1. Ti4Co3Cu [Pmmm, #47], shear strain of +4.5% between the [100] and [010] directions: PET-OMat-S (machine-learned potential) strain energy 5.291 meV atom⁻¹, shear stress 2.799 GPa
2. BaSrMgAs2 [Cmc21]: LC-ωPBE calculated VBM–CBM gap 6.1 eV
3. Nb4Mn [I4/m], +3% biaxial strain in the (001) plane: r²SCAN strain along the (001) plane normal -2.860 %
4. CaO [F-43m]: r²SCAN calculated minimum direct energy gap 4.377 eV; vs expt.: CaO (NaCl type, Fm-3m): smallest direct gap = 6.88 eV (single crystal, 2 K, direct gap at X point)
5. LiCd2InTeSe3 [Cm, #8]: r²SCAN cell volume per atom 29 Å3/atom
6. HfNbRuZn [I4/mmm, #139], shear strain of +3.38% between the [001] and [110] directions: WC electronic DOS in a window of about ±0.2 eV centered on the Fermi energy 0.803 states/eV per atom
7. SrCa4Mg [P4/mmm, #123]: PBEsol resistivity–mean free path product in the basal plane 15.87 10⁻¹⁶ Ω m², ρλ figure of merit for c-axis transport 20.94 10⁻¹⁶ Ω m², isotropic Poisson ratio (VRH) 0.320, polycrystalline P-wave velocity 3.844 km s⁻¹, polycrystalline transverse sound velocity 1.978 km s⁻¹, ΘD (elastic) 194.4 K
8. Ba2MgS2Br2 [I4/mmm]: PBEsol average electron effective mass 0.72 m_0
9. Mn2FeSn3 [Cmmm]: HSE06 (remark: doubtful) cell volume per atom 21 Å3/atom
10. Nb2Pd2LiAg [Amm2, #38], using the Zr2Pd2LiAg cell parameters: MACE-MPA-0 (machine-learned potential) lowest Γ-point phonon frequency excluding acoustic modes (imaginary reported as negative) -69.33 cm⁻¹
11. Sr2AgO4 [I4/mmm, #139]: LDA cell volume per atom 14 Å3/atom
12. Al3GaSb2Bi2 [Fmm2], -3% uniaxial strain along [010]: r²SCAN cell volume per atom 30 Å3/atom